DFT results

Within HSE06, Sc on Si's site in Si2N2O in Cmc21 (charge 0, spin 1/2, about C1 symmetry, nucleus: N with 2 Si at 1.66 to 1.68 Å and 1 Sc at 1.99 Å, 3.04 Å from the atom with the most spin) is found to have a ¹⁴N A-tensor eigenvalue of smallest magnitude of 2.38 MHz, a principal component of A(¹⁴N) with the second-largest magnitude of 2.72 MHz, a ¹⁴N HFC tensor principal value of greatest magnitude of 8.45 MHz and a core-polarization correction to the ¹⁴N Fermi-contact hyperfine coupling of -1.88 MHz.

A Zn–O defect pair (ZnAl–ON) in wurtzite aluminum nitride in P63mc, No. 186 (charge +1, spin 1/2, about Cs symmetry, nucleus: N with 3 Al at 1.91 Å and 1 Zn at 2.13 Å, with the most spin) was studied in HSE06, where its ¹⁴N A-tensor eigenvalue of smallest magnitude equals -11.4 MHz, its principal component of A(¹⁴N) with the second-largest magnitude equals -11.5 MHz, its ¹⁴N HFC tensor principal value of greatest magnitude equals 65.6 MHz and its core-polarization correction to the ¹⁴N Fermi-contact hyperfine coupling equals -25.6 MHz.